Computed values

r2SCAN+rVV10 run on amorphous TiO2 surface with an OH density of 4.1 nm⁻², MoO2Cl2 adsorbed on a full inhibitor layer of 3-hexyne (bound by hexyne + H* → C6H11*; 2.7 per nm²), 1.46 nm² supercell (remark: one patch of a glass that a learned potential made) finished: shortest Cl–Ti distance between the molecule and the surface (Cl in the molecule, Ti in the surface) = 2.82 Å, d(Mo_mol···C_inh), shortest = 2.34 Å, z(Mo, precursor) − z(top heavy atom, undisturbed layer) = -0.6 Å, net Bader charge of the adsorbed molecule = -0.37 e
transition-state theory on optB88-vdW//r2SCAN+rVV10 run on amorphous SiO2 surface with an OH density of 4.1 nm⁻², reaction MoOF4 → MoOF3* + F* at a full inhibitor layer of (dimethylamino)trimethylsilane (bound by SiMe3(NMe2) + H* → SiC3H9* + C2H7N; 2.8 per nm²), cell footprint 1.45 nm², gas pressure set to 10 Pa (remark: not checked against measurements; a product has no bond to the surface, and might desorb; an unconfirmed saddle; one patch of a glass that a learned potential made; the product can fall back, so it assumes a further step that takes 1 s; the slab has a lower form; with estimated vibrations) finished: log10(net TOF / s⁻¹) at 250 °C, without competing reactions = -8.3, log10(net TOF / s⁻¹) at 400 °C, without competing reactions = -9.0, log10(net TOF / s⁻¹) at 550 °C, without competing reactions = -9.9
r2SCAN run on In-Ga-Zn oxide (amorphous, 1:1:2 metal atomic ratio), In atom (bonded to 5 O; 3.28 Å from the defect) at interstitial H (charge -1; as H on metal; nearest metals Zn at 1.7 Å, Ga at 1.7 Å, Zn at 2.9 Å, Zn at 3.0 Å and In at 3.3 Å) (remark: such values missed their lab check, which had only other elements; a learned potential made the glass; usually not the lowest form at this charge; includes a lasting rearrangement of the glass) finished: ¹¹⁵In NQCC (C_Q) = -95 MHz, electric-field-gradient (EFG) asymmetry η = 0.85
r2SCAN-D4/SMD//B3LYP-D4 run on neutral In–O bond hydrolysis in In(OH)2(H2O)–OIn(OH)2(H2O) (In2O3 cluster model) in water, +3 explicit H2O, pure H2O, hydrolysis (remark: this method missed its lab check; includes the metal's uptake of water; the metal may hold too few waters; forms with a further bridge, which can be much lower, were left out) finished: Gibbs free energy of the reactant complex relative to the separated reactants at 25 °C = -50.9 kJ mol⁻¹, ΔG‡ (In–O cleavage, 25 °C, vs. separated reactants) = -12.9 kJ mol⁻¹, Gibbs free energy change from the separated reactants to the product complex at 25 °C = -16.2 kJ mol⁻¹
CCSD(T)//ωB97X-D3(BJ) run on ionizing electron–B(CF3) collision yielding CF3⁺ + B + 2e in the gas phase (remark: not checked against measurements) finished: thermodynamic energy threshold E_thr at 0 K = 12.41 eV
ωB97M-V//ωB97X-D3(BJ) run on dissociative electron attachment to gas-phase FeOCl yielding O⁻ and FeCl (remark: not checked against measurements; unsure, as CCSD(T) disagrees; a ground state's spin is unsure) finished: thermodynamic energy threshold E_thr at 0 K = 2.96 eV
transition-state theory on r2SCAN+rVV10 run on otherwise H-passivated Si(001)-2×1 surface, reaction SiH3CH3(g) → SiH3* + CH3* (dissociative adsorption) at neighbouring atoms of two dimers in one row (bare Ge and bare Ge), 2.36 nm² surface cell (remark: this method missed its lab check on barriers) finished: log10 of the number of barrier crossings per second per free site from the gas at 1 Torr, 400 °C = -4.6, log10 of the number of barrier crossings per second per free site from the gas at 1 Torr, 600 °C = -3.1, log10 of the number of barrier crossings per second per free site from the gas at 1 Torr, 800 °C = -2.2, log10 of the number of barrier crossings per second per free site from the gas at 1 Torr, 1000 °C = -1.5, log10 of the rate coefficient in s⁻¹ for crossing the barrier out of the adsorbed state at 400 °C = 3.2, log10 of the rate coefficient in s⁻¹ for crossing the barrier out of the adsorbed state at 600 °C = 5.2
HSE06 run on SiO2 film on the Si(001) substrate in model 2, Si atom (bonded to 3 O at 1.62 Å and 1 Si at 2.44 Å; 1.1 Å from the defect's centre; 2.3 Å into the amorphous SiO2 from the interface) at an O vacancy (charge 0; 1.4 Å into the amorphous SiO2 from the interface) in a stack (remark: one small model of the interface) finished: ground-state intrinsic atomic orbital (IAO) charge on the silicon atom = 1.48 e